Calculated properties

r²SCAN gives Sc2InAlO6 (P-6m2) (at p = 16 GPa) a mean electron effective mass of 0.67 electron masses.

revPBE gives LaLuO3 (P3m1) (remark: doubtful) a mean electron effective mass of 1.79 electron masses.